Calculated properties

Calculations on the etch step (*N)3Si(NH2) + HF(g) + NH3(g) → (*N)3SiF + NH3(g) + NH3(g) (HF replacing NH2, with NH3 as the proton's relay) on amorphous Si3N4 with 4.3 NH2 and 4.3 NH per nm² (at the Si that starts bonded to N at 1.73, N at 1.73, N at 1.79 and N at 1.79 Å, whose 1.73 Å bond breaks, 1.16 nm² cell) with r2SCAN+rVV10 (remark: its edge-sharing tetrahedra may be unusually reactive; one patch of a glass that a learned potential made; one site of one small amorphous model; the surface is metastable, as it has a lower form) yield a length of the new Si-F bond in the product of 1.60 Å.

With r2SCAN+rVV10, we obtain for the etch step (*CH2)2(*O)SiF + HF(g) → (*CH2)(*O)SiF2 + *CH3 (HF breaking the Si-C back bond; CH2 in place of two of the site's O neighbours) on α-cristobalite SiO₂(101) with 4.9 ≡Si-OH per nm² (one OH per surface Si bearing it) (1.63 nm² surface cell) a length of the new Si-F bond in the product of 1.58 Å and a length of the new C-H bond in the product of 1.08 Å.

Calculations on the etch step (*O)2(*SiH)SiH + F2(g) → (*O)2SiHF + *SiHF (F2 breaking the Si-Si dimer bond; O inserted in two of its back bonds) on Si(100)-(2×1), with one H on each dimer atom (1.18 nm² cell) with r2SCAN+rVV10 yield a length of the new Si-F bond in the product (shorter of two) of 1.57 Å and a length of the new Si-F bond in the product (longer of two) of 1.61 Å.

With r2SCAN+rVV10, we obtain for the etch step (*Ge)(*GeH)(*Si)Si(OH) + HF(g) → (*GeH)(*Si)SiF(OH) + *GeH (HF breaking the Si-Ge back bond) on (100) surface of Si₀.₅Ge₀.₅ whose dimers each carry OH on silicon and H on germanium, on alternate sides of the row (scission of the 2.39 Å bond at the Si center initially coordinated by one O (1.66 Å), one Si (2.36 Å) and two Ge (2.39, 2.47 Å), 1.22 nm² cell) (remark: one random arrangement of the alloy) a length of the new Si-F bond in the product of 1.61 Å and a length of the new Ge-H bond in the product of 1.54 Å.